Simulation summary

reaction of HfCl$_{4}$ with HCOOH to form Hf(HCOO)Cl$_{3}$ and HCl in the gas phase | transition-state theory with Eckart tunneling on ωB97M-V//ωB97X-D3(BJ) (remark: this method missed its lab check on rates) | log₁₀ of the rate coefficient in cm³ molecule⁻¹ s⁻¹ at 100 °C in the high-pressure limit: -14.8 | log₁₀ of the rate coefficient in cm³ molecule⁻¹ s⁻¹ at 200 °C in the high-pressure limit: -14.6 | log₁₀ of the rate coefficient in cm³ molecule⁻¹ s⁻¹ at 300 °C in the high-pressure limit: -14.4 | log₁₀ of the rate coefficient in cm³ molecule⁻¹ s⁻¹ at 400 °C in the high-pressure limit: -14.2
gas-phase reaction Si(CH3)3(N(CH3)2) + SiH3OH → Si(CH3)3(OSiH3) + HN(CH3)2, second reactant: a molecular model of a lone silanol, in its smallest model; surface modeled: silica | transition-state theory with Eckart tunneling on PW6B95-D3(BJ)//ωB97X-D3(BJ) (remark: not checked against measurements) | log₁₀ of the rate coefficient in cm³ molecule⁻¹ s⁻¹ at 100 °C in the high-pressure limit: -22.1 | log₁₀ of the rate coefficient in cm³ molecule⁻¹ s⁻¹ at 200 °C in the high-pressure limit: -20.7 | log₁₀ of the rate coefficient in cm³ molecule⁻¹ s⁻¹ at 300 °C in the high-pressure limit: -19.9 | log₁₀ of the rate coefficient in cm³ molecule⁻¹ s⁻¹ at 400 °C in the high-pressure limit: -19.2
gas-phase reaction WF6 + SiF(OH)(OSiH3)2 → W(OSiF(OSiH3)2)F5 + HF, second reactant: a molecular model of a silanol beside a fluoride; surface modeled: silica | transition-state theory with Eckart tunneling on r²SCAN-D4//ωB97X-D3(BJ) (remark: not checked against measurements) | log₁₀ of the rate coefficient in cm³ molecule⁻¹ s⁻¹ at 100 °C in the high-pressure limit: -23.4 | log₁₀ of the rate coefficient in cm³ molecule⁻¹ s⁻¹ at 200 °C in the high-pressure limit: -22.0 | log₁₀ of the rate coefficient in cm³ molecule⁻¹ s⁻¹ at 300 °C in the high-pressure limit: -21.0 | log₁₀ of the rate coefficient in cm³ molecule⁻¹ s⁻¹ at 400 °C in the high-pressure limit: -20.2
reaction of BCl$_{3}$ with HCOOH to form BCl$_{2}$OCHO and HCl in the gas phase | transition-state theory with Eckart tunneling on r²SCAN-D4//ωB97X-D3(BJ) (remark: the same calculation in ωB97M-V missed its lab check on rates; overstated, as the saddle lies below the reactants) | log₁₀ of the rate coefficient in cm³ molecule⁻¹ s⁻¹ at 100 °C in the high-pressure limit: -12.2 | log₁₀ of the rate coefficient in cm³ molecule⁻¹ s⁻¹ at 200 °C in the high-pressure limit: -12.6 | log₁₀ of the rate coefficient in cm³ molecule⁻¹ s⁻¹ at 300 °C in the high-pressure limit: -12.9 | log₁₀ of the rate coefficient in cm³ molecule⁻¹ s⁻¹ at 400 °C in the high-pressure limit: -13.0
the gas-phase abstraction IrCl(CO)3 + H → Ir(CO)3 + HCl | transition-state theory with Eckart tunneling on ωB97M-V//ωB97X-D3(BJ) (remark: not checked against measurements; overstated, as the saddle lies below the reactants; strong spin-orbit coupling is left out) | log₁₀ of the rate coefficient in cm³ molecule⁻¹ s⁻¹ at 100 °C in the high-pressure limit: -8.7 | log₁₀ of the rate coefficient in cm³ molecule⁻¹ s⁻¹ at 200 °C in the high-pressure limit: -8.7 | log₁₀ of the rate coefficient in cm³ molecule⁻¹ s⁻¹ at 300 °C in the high-pressure limit: -8.9 | log₁₀ of the rate coefficient in cm³ molecule⁻¹ s⁻¹ at 400 °C in the high-pressure limit: -9.0
gas-phase ligand-exchange reaction MoOF$_{4}$ + AlH(CH$_{3}$)$_{2}$ → MoH(O)F$_{3}$ + Al(CH$_{3}$)$_{2}$F | transition-state theory with Eckart tunneling on ωB97M-V//ωB97X-D3(BJ) (ωB97X-V for some structures) (remark: not checked against measurements; in ωB97M-V at 300 °C it's limited by collisions, so only an upper bound; overstated, as the saddle lies below the reactants) | log₁₀ of the rate coefficient in cm³ molecule⁻¹ s⁻¹ at 100 °C in the high-pressure limit: -9.5 | log₁₀ of the rate coefficient in cm³ molecule⁻¹ s⁻¹ at 200 °C in the high-pressure limit: -9.4 | log₁₀ of the rate coefficient in cm³ molecule⁻¹ s⁻¹ at 300 °C in the high-pressure limit: -9.4 | log₁₀ of the rate coefficient in cm³ molecule⁻¹ s⁻¹ at 400 °C in the high-pressure limit: -9.4
gas-phase reaction MoOCl4 + Si(OCH3)(OSiH3)3 → MoO(OSi(OSiH3)3)Cl3 + CH3Cl, second reactant: a molecular model of a methoxy group; surface modeled: silica | transition-state theory with Eckart tunneling on r²SCAN-D4//ωB97X-D3(BJ) (remark: not checked against measurements) | log₁₀ of the rate coefficient in cm³ molecule⁻¹ s⁻¹ at 100 °C in the high-pressure limit: -41.3 | log₁₀ of the rate coefficient in cm³ molecule⁻¹ s⁻¹ at 200 °C in the high-pressure limit: -36.1 | log₁₀ of the rate coefficient in cm³ molecule⁻¹ s⁻¹ at 300 °C in the high-pressure limit: -32.6 | log₁₀ of the rate coefficient in cm³ molecule⁻¹ s⁻¹ at 400 °C in the high-pressure limit: -30.1
gas-phase abstraction Ru(C6H6)(chd) + NH2 → Ru(cyclo[CH2CHCHCHCHCH])(C6H6) + NH3, chd: 1,3-cyclohexadiene | transition-state theory with Eckart tunneling on PBE0-D3(BJ)//ωB97X-D3(BJ) (remark: not checked against measurements) | log₁₀ of the rate coefficient in cm³ molecule⁻¹ s⁻¹ at 100 °C in the high-pressure limit: -13.6 | log₁₀ of the rate coefficient in cm³ molecule⁻¹ s⁻¹ at 200 °C in the high-pressure limit: -13.6 | log₁₀ of the rate coefficient in cm³ molecule⁻¹ s⁻¹ at 300 °C in the high-pressure limit: -13.6 | log₁₀ of the rate coefficient in cm³ molecule⁻¹ s⁻¹ at 400 °C in the high-pressure limit: -13.5
the gas-phase reaction RuO4 + SiF(OSiH3)3 → RuO3(OSi(OSiH3)3)F, second reactant: a molecular model of a fluoride; surface modeled: silica | transition-state theory with Eckart tunneling on r²SCAN-D4//ωB97X-D3(BJ) (remark: not checked against measurements; a lower saddle may exist) | log₁₀ of the rate coefficient in cm³ molecule⁻¹ s⁻¹ at 100 °C in the high-pressure limit: -33.0 | log₁₀ of the rate coefficient in cm³ molecule⁻¹ s⁻¹ at 200 °C in the high-pressure limit: -29.1 | log₁₀ of the rate coefficient in cm³ molecule⁻¹ s⁻¹ at 300 °C in the high-pressure limit: -26.5 | log₁₀ of the rate coefficient in cm³ molecule⁻¹ s⁻¹ at 400 °C in the high-pressure limit: -24.8
gas-phase reaction Si(CH3)3(N(CH3)2) + HOSiH2OSiH2OH → Si(CH3)3(OSiH2OSiH2OH) + HN(CH3)2, second reactant: a molecular model of a pair of neighbouring silanols; surface modeled: silica | transition-state theory with Eckart tunneling on PW6B95-D3(BJ)//ωB97X-D3(BJ) (remark: not checked against measurements; a proton relay through the neighboring OH wasn't searched, and can be far lower; part of the path wasn't followed, so the barrier may be higher) | log₁₀ of the rate coefficient in cm³ molecule⁻¹ s⁻¹ at 100 °C in the high-pressure limit: -21.2 | log₁₀ of the rate coefficient in cm³ molecule⁻¹ s⁻¹ at 200 °C in the high-pressure limit: -20.4 | log₁₀ of the rate coefficient in cm³ molecule⁻¹ s⁻¹ at 300 °C in the high-pressure limit: -19.9 | log₁₀ of the rate coefficient in cm³ molecule⁻¹ s⁻¹ at 400 °C in the high-pressure limit: -19.6
the gas-phase addition MoO2Br2 + NH3 → MoO(NH2)(OH)Br2 | transition-state theory with Eckart tunneling on PW6B95-D3(BJ)//ωB97X-D3(BJ) (remark: not checked against measurements; may be far slower at low pressure) | log₁₀ of the rate coefficient in cm³ molecule⁻¹ s⁻¹ at 100 °C in the high-pressure limit: -27.4 | log₁₀ of the rate coefficient in cm³ molecule⁻¹ s⁻¹ at 200 °C in the high-pressure limit: -24.5 | log₁₀ of the rate coefficient in cm³ molecule⁻¹ s⁻¹ at 300 °C in the high-pressure limit: -22.6 | log₁₀ of the rate coefficient in cm³ molecule⁻¹ s⁻¹ at 400 °C in the high-pressure limit: -21.2
gas-phase ligand-exchange reaction MoF$_{6}$ + Al(C$_{2}$H$_{5}$)$_{3}$ → Mo(C$_{2}$H$_{5}$)F$_{5}$ + Al(C$_{2}$H$_{5}$)$_{2}$F | transition-state theory with Eckart tunneling on ωB97M-V//ωB97X-D3(BJ) (remark: not checked against measurements) | log₁₀ of the rate coefficient in cm³ molecule⁻¹ s⁻¹ at 100 °C in the high-pressure limit: -16.6 | log₁₀ of the rate coefficient in cm³ molecule⁻¹ s⁻¹ at 200 °C in the high-pressure limit: -16.3 | log₁₀ of the rate coefficient in cm³ molecule⁻¹ s⁻¹ at 300 °C in the high-pressure limit: -16.1 | log₁₀ of the rate coefficient in cm³ molecule⁻¹ s⁻¹ at 400 °C in the high-pressure limit: -15.9